DFT results

compound; symmetry; system; functional; remark; result
tetragonal AgCdY2; P4/mmm; (001) in-plane biaxial strain of +2.4%; HSE06; doubtful; energy relative to the unstrained structure 10.53 meV/atom
SrCa5O6; C2/m; -1.5% biaxial strain in the (001) plane, other dimensions held; rigid-ion Morse (force field); -; "energy relative to the unstrained structure 5.133 meV/atom; mean in-plane normal stress in the tension-positive convention -4.021 GPa"
monoclinic GaKSe2; C2/c; (001) in-plane biaxial strain of +2.4%; PBEsol; -; "energy relative to the unstrained structure 2.504 meV/atom; mean in-plane normal stress in the tension-positive convention 0.537 GPa"
trigonal GeMgO6Sc2; P-3m1; (0001) in-plane biaxial strain of -1.6%; SevenNet-l3i5 (machine-learned potential); -; "energy relative to the unstrained structure 4.668 meV/atom; mean in-plane normal stress in the tension-positive convention -3.736 GPa"
GeSiC2; P-6m2; +1.5% uniaxial strain along [1-100], other dimensions held; r2SCAN+D3(BJ); -; "energy relative to the unstrained structure 5.056 meV/atom; uniaxial tensile stress (negative in compression) 7.258 GPa"
InGa3N3As; Cm; +2% biaxial strain in the (010) plane; PET-OMat-S (machine-learned potential); -; "energy relative to the unstrained structure 7.253 meV/atom; mean in-plane normal stress in the tension-positive convention 3.778 GPa"
Ga7P3As3Sb; R3m; -1.2% uniaxial strain along [0001]; MACE-MPA-0 (machine-learned potential); -; "energy relative to the unstrained structure 1.212 meV/atom; uniaxial tensile stress (negative in compression) -1.396 GPa"
rhombohedral scandium(III) sulfide (Sc2S3); R-3c; (11-20) in-plane biaxial strain of +1.6%; r2SCAN+rVV10; -; "energy relative to the unstrained structure 4.505 meV/atom; mean in-plane normal stress in the tension-positive convention 2.132 GPa"
tetragonal CuNiSn4; P4/mmm; [110]–[001] shear strain: +3.6%; SevenNet-0 (machine-learned potential); -; "energy relative to the unstrained structure 0.915 meV/atom; τ_shear 0.390 GPa"
orthorhombic In2N4ScY; Pmm2; uniaxial strain ε = -2% along [001]; PBEsol; -; "energy relative to the unstrained structure 4.634 meV/atom; uniaxial tensile stress (negative in compression) -5.912 GPa"
rutile SnO2; P42/mnm; -3% uniaxial strain along [001]; MACE-MPA-0 (machine-learned potential); -; "energy relative to the unstrained structure 9.768 meV/atom; uniaxial tensile stress (negative in compression) -8.409 GPa"
orthorhombic barium indate (Ba2In2O5); Ima2; uniaxial strain ε = +1.2% along [100]; PET-MAD-S 1.6 (machine-learned potential); -; "energy relative to the unstrained structure 0.704 meV/atom; uniaxial tensile stress (negative in compression) 1.078 GPa"
tetragonal Co4NiPdY6; I4/mmm; uniaxial strain ε = -1.2% along [100]; PET-OMat-S (machine-learned potential); -; "energy relative to the unstrained structure 0.772 meV/atom; uniaxial tensile stress (negative in compression) -1.065 GPa"
ZnS; P3m1; +2% biaxial strain in the (10-10) plane; r2SCAN; -; "energy relative to the unstrained structure 6.732 meV/atom; mean in-plane normal stress in the tension-positive convention 2.713 GPa"
orthorhombic barium disulfide (BaS2); Immm; (010) in-plane biaxial strain of +3.6%; PBEsol; -; "energy relative to the unstrained structure 13.80 meV/atom; mean in-plane normal stress in the tension-positive convention 1.969 GPa"
orthorhombic Al2Ru; Fddd; (100) in-plane biaxial strain of +1%; MACE-MPA-0 (machine-learned potential); -; "energy relative to the unstrained structure 3.162 meV/atom; mean in-plane normal stress in the tension-positive convention 3.583 GPa"